Simulation summary

## a-AlOF, ligand transfer F* + SiCl2(CH3)2 → Cl* + SiFCl(CH3)2, which hands Cl to a top Al atom (originally bonded to 4 F and 2 O), 1.39 nm² surface cell
HSE06-D3(BJ)//r2SCAN+rVV10 results
remark: r2SCAN+rVV10 missed its lab check on barriers; a higher saddle may lie on the way; one site of one small amorphous model; the barrier may be largely the molecule's release from another site; the starting site has a lower form
activation barrier (from the adsorbed state): 1.32 eV
transition-state energy (relative to the separated reactants): 0.42 eV
reverse barrier (from the adsorbed products): 1.77 eV
overall barrier (largest rise from any state to a later one, desorption included): 1.32 eV

## a-SiO2 (4.1 OH/nm²), reaction O-H* + MoCl5 → O-MoCl4* + HCl at a full inhibitor layer of butyltrihydroxysilane (bound by Si(nBu)(OH)3 + H* → SiC4H11O2* + H2O; 2.8 per nm²), 1.45 nm² supercell
r2SCAN+rVV10 results
remark: one patch of a glass that a learned potential made; the slab has a lower form
reacting H-Cl distance at the transition state: 1.44 Å
reacting Mo-O distance at the transition state: 2.03 Å
reacting O-H distance at the transition state: 1.38 Å
reacting Mo-Cl distance at the transition state: 2.62 Å

## an extra Ir atom in amorphous NbN, relaxed from the largest voids, mean over sites
RPBE on r2SCAN geometries results
remark: not checked against measurements; a learned potential made the glass; the glass settled further at some sites
solution energy (against bulk Ir): 0.81 eV

## gas-phase ligand exchange Rh(acac)(cod) + AlH3 → RhH(cod) + AlH2(acac), acac: acetylacetonate, cod: 1,5-cyclooctadiene
ωB97M-V//ωB97X-D3(BJ) results
remark: not checked against measurements
reaction enthalpy at 298 K: -77.7 kJ/mol
Gibbs energy of reaction at 100 °C and 1 bar: -91.6 kJ/mol
Gibbs energy of reaction at 200 °C and 1 bar: -95.8 kJ/mol
Gibbs energy of reaction at 300 °C and 1 bar: -100.2 kJ/mol
Gibbs energy of reaction at 400 °C and 1 bar: -104.6 kJ/mol

## chlorine substituting for oxygen in amorphous indium gallium zinc oxide (In:Ga:Zn = 10:1:1), where the host O had one 1.84 Å bond to Ga and two bonds to In of 2.04 and 2.14 Å
HSE06 hybrid DFT results
remark: a learned potential made the glass; not checked against measurements; one site in one model; includes a lasting rearrangement of the glass
reaction energy of filling the O vacancy (negative if favourable) (from ½Cl2, charge 0 when empty and +1 when filled, Fermi level at the conduction band minimum): -1.63 eV
reaction energy of filling the O vacancy (negative if favourable) (from ½Cl2, charge +2 when empty and +1 when filled, Fermi level at the conduction band minimum): -1.51 eV

## CH3N(CH3)NH on the mixed nitrogen/titanium-terminated TiN (100) surface
rev-vdW-DF2 results
shortest bond from adsorbate N to surface Ti: 2.02 Å
C-N bond length within the adsorbate: 1.47 Å
N-N bond length within the adsorbate: 1.44 Å

## reaction iPr-dad* → 2 CH3CH(CH3)NCH* on Al/Co-terminated CoAl(110), iPr-dad: 1,4-diisopropyl-1,4-diazabutadiene
harmonic transition-state theory on r2SCAN+rVV10//rev-vdW-DF2 results
remark: the same calculation in rev-vdW-DF2 missed its lab check on barriers; the slab's lower magnetic state isn't used
log10 of the forward rate constant in s⁻¹ (200 °C): 10.5
log10 of the forward rate constant in s⁻¹ (300 °C): 11.0
log10 of the forward rate constant in s⁻¹ (400 °C): 11.4
log10 of the backward rate constant in s⁻¹ (300 °C, per site at unit coverages): 3.4
log10 of the reaction probability per collision from the gas (300 °C): 0.0

## Si(100)-(2×1), with one NH2 and one H on each dimer, and every NH2 on the same side of the row, C atom (in C5H8O2; bonded to 2 C and O) of reacted acetylacetone (enol) (inserted into a surface Si-Si bond), coverage 0.85 per nm²
HSE06 ΔSCF on r2SCAN+rVV10 geometries results
remark: other products may be lower
core-level C 1s binding energy (from the vacuum level of the adsorbate-free surface, calibrated to one measured line): 290.40 eV